First-principles data

At the HSE06 on r²SCAN+rVV10 geometries level, GaN, layered hexagonal, buckling suppressed by constraint, In dopant on 8.33% of cation sites (pinned to the wurtzite polymorph's (0001) surface mesh, biaxial in-plane strain of +1%, cation disorder from a single Ga$_{44}$In$_{4}$N$_{48}$ SQS) (remark: this method missed its lab check) shows a theoretical energy band gap (counting any defect levels) of 2.88 eV.
According to optB88-vdW//rev-vdW-DF2, the CH$_{2}$CHCH/Rh(100) adsorption system (remark: the same calculation in rev-vdW-DF2 missed its lab check) has a formation energy ΔE$_{f}$ with respect to gaseous CH$_{4}$ and H$_{2}$ of 1.97 eV.
At the HSE06 on r²SCAN geometries level, substitutional Be on the Si site at the C core of the basal 30° Shockley partial dislocation in SiC (space group P6$_{3}$mc) (4H polytype, Burgers vector 1/3⟨1-100⟩, line along ⟨11-20⟩, glide plane (0001), core structure: glide set, with its core atoms paired along the line, one defect per 12.3 Å of line) (remark: the same calculation in r2SCAN missed its lab check in Si) shows a dislocation binding energy with the Fermi level at the middle of the band gap, positive if attractive, defect charge -2 in the bulk and -1 at the dislocation core of 0.56 eV, a defect–dislocation binding energy for q = 0, positive for attraction of 1.78 eV, a defect–dislocation binding energy for q = -1, positive for attraction of 1.01 eV and a defect–dislocation binding energy for q = -2, positive for attraction of 0.14 eV.
At the DD-r²SCAN level, Cu on Ga's site next to interstitial H in zinc-blende GaAs (space group F-43m) (net spin 1 μB at charge 0 and 0 μB at charge -1) (remark: such barriers missed their lab check, and real ones can be far lower) shows a classical e⁻ capture barrier (CCD curve crossing, q$_{initial}$ = 0) of 2.29 eV and a Marcus hole-capture barrier, q = -1 of 0.11 eV.